DFT results

DFT-r2SCAN run on Sc4SnGeN in Cmcm finished: volume per atom = 19 Å^3/atom
DFT-r2SCAN run on AgCdGaTeSe2 in Cc finished: volume per atom = 28 Å^3/atom
DFT-PBEsol run on Al2BP2As in I-4m2 finished: volume per atom = 18 Å^3/atom
SevenNet-l3i5 (machine-learned potential) run on infinite-layer PrNiO2 finished: volume per atom = 13 Å^3/atom
DFT-r2SCAN run on IrRhCo2Al4 in P4/mmm (remark: doubtful) finished: volume per atom = 12 Å^3/atom
DFT-r2SCAN run on Ir2Pd3 in R-3m finished: volume per atom = 15 Å^3/atom
rVV10 run on TaNb5C3Se6 in Cm finished: volume per atom = 18 Å^3/atom
SevenNet-0 (machine-learned potential) run on MgCu2Zn4 in R-3m finished: volume per atom = 15 Å^3/atom
DFT-PBEsol run on NaAgGaBO4 in I-4 finished: volume per atom = 11 Å^3/atom
SevenNet-0 (machine-learned potential) run on LaCoRhPt3 in Imma (remark: not the ground state) finished: volume per atom = 18 Å^3/atom
PET-MAD-S 1.6 (machine-learned potential) run on Mg4PtSi2 in R-3m finished: volume per atom = 20 Å^3/atom
AM05 run on Ba4CaZn in P4/mmm finished: volume per atom = 42 Å^3/atom